Computed values

1. NbO$_6$Ti$_2$ (P$\bar{3}$1m): mBEEF density of states within about 0.2 eV of the Fermi energy 0.476 states/eV per atom, degree of spin polarisation around E$_F$ 88.53 %, maximum site-projected spin moment 0.357 μB
2. Ba$_2$O$_5$Sc$_2$ (P4/mmm), at 3 GPa: r²SCAN calculated min. direct gap 1.935 eV